Simulation summary

Task: estimate the r2SCAN0 result for Ba<sub>11</sub>Sr<sub>4</sub>ScO<sub>16</sub> (I4/mmm, #139).
Answer: mass per unit volume 5.85 g cm⁻³ and energy relative to the most stable decomposition products 95 meV atom⁻¹

Q: What does r2SCAN+U give for rhombohedral lanthanum orthochromite?
A: The mass per unit volume is 6.75 g cm⁻³ and the energy relative to the most stable decomposition products is -125 meV atom⁻¹.
Experiment gives LaCrO3 (Pnma) a density of 6.7 g/cm³.

Task: estimate the DFT-PBEsol result for Ti2InN (P63/mmc).
Answer: mass per unit volume 6.66 g cm⁻³, energy relative to the most stable decomposition products -68 meV atom⁻¹ and density of states at the Fermi level 0.58 per eV per atom
As measured, it has a density of 6.54 g/cm³ (hexagonal, X-ray density).

Task: estimate the DFT (r2SCAN) result for Zr<sub>2</sub>V<sub>3</sub>Si<sub>4</sub> (P2<sub>1</sub>/c, #14).
Answer: mass per unit volume 5.55 g cm⁻³, energy relative to the most stable decomposition products -60 meV atom⁻¹, cohesive energy 5.73 eV atom⁻¹ and density of states at the Fermi level 0.47 per eV per atom

Task: estimate the DFT (r2SCAN) result for ScHfOs2 (Fm-3m).
Answer: mass per unit volume 15.02 g cm⁻³, energy relative to the most stable decomposition products 11 meV atom⁻¹, cohesive energy 7.27 eV atom⁻¹ and density of states at the Fermi level 0.58 per eV per atom

Q: What does r2SCAN+rVV10 give for CoCr<sub>2</sub>Se<sub>4</sub> (C2/m, #12)?
A: The mass per unit volume is 6.10 g cm⁻³, the energy relative to the most stable decomposition products is 22 meV atom⁻¹ and the cohesive energy is 4.01 eV atom⁻¹.

Task: estimate the DFT (r2SCAN) result for LaAl<sub>11</sub> (I4<sub>1</sub>/amd, #141).
Answer: mass per unit volume 3.33 g cm⁻³, energy relative to the most stable decomposition products 36 meV atom⁻¹, cohesive energy 3.75 eV atom⁻¹ and density of states at the Fermi level 0.46 per eV per atom

Q: What does r2SCAN+rVV10 give for Ca<sub>15</sub>PbBi<sub>32</sub>O<sub>64</sub> (C2/m, #12)?
A: The mass per unit volume is 7.43 g cm⁻³, the energy relative to the most stable decomposition products is 31 meV atom⁻¹ and the cohesive energy is 4.53 eV atom⁻¹.

Q: What does DFT (r2SCAN) give for Cs2Te3 (Cmc21)?
A: The mass per unit volume is 4.58 g cm⁻³, the energy relative to the most stable decomposition products is -24 meV atom⁻¹ and the cohesive energy is 2.55 eV atom⁻¹.

Q: What does DFT (r2SCAN) give for Ba<sub>8</sub>AlRh<sub>7</sub>F<sub>40</sub> (P-1, #2)?
A: The mass per unit volume is 5.47 g cm⁻³, the energy relative to the most stable decomposition products is 71 meV atom⁻¹ and the cohesive energy is 4.65 eV atom⁻¹.

Q: What does DFT (r2SCAN) give for HfP<sub>2</sub>S<sub>6</sub> (Fdd2, #43)?
A: The mass per unit volume is 2.89 g cm⁻³, the energy relative to the most stable decomposition products is -34 meV atom⁻¹ and the cohesive energy is 4.22 eV atom⁻¹.

Task: estimate the r2SCAN+U result for Cu3Nb2O8 (P-1).
Answer: mass per unit volume 5.59 g cm⁻³ and energy relative to the most stable decomposition products 16 meV atom⁻¹

Q: What does r2SCAN+rVV10 give for L10 PdZn (P4/mmm)?
A: The mass per unit volume is 10.38 g cm⁻³, the cohesive energy is 3.66 eV atom⁻¹ and the density of states at the Fermi level is 0.204 per eV per atom.

Task: estimate the DFT (r2SCAN) result for Ni<sub>2</sub>Pd (Immm, #71).
Answer: mass per unit volume 10.20 g cm⁻³, energy relative to the most stable decomposition products 55 meV atom⁻¹, cohesive energy 4.42 eV atom⁻¹ and density of states at the Fermi level 1.31 per eV per atom

Task: estimate the r2SCAN+U result for tetragonal perovskite PbVO<sub>3</sub>.
Answer: mass per unit volume 7.42 g cm⁻³ and energy relative to the most stable decomposition products 15 meV atom⁻¹

Q: What does DFT (r2SCAN) give for Ni<sub>3</sub>PdSi<sub>4</sub> (P2<sub>1</sub>/m, #11)?
A: The mass per unit volume is 6.48 g cm⁻³, the energy relative to the most stable decomposition products is 32 meV atom⁻¹, the cohesive energy is 5.05 eV atom⁻¹ and the density of states at the Fermi level is 0.27 per eV per atom.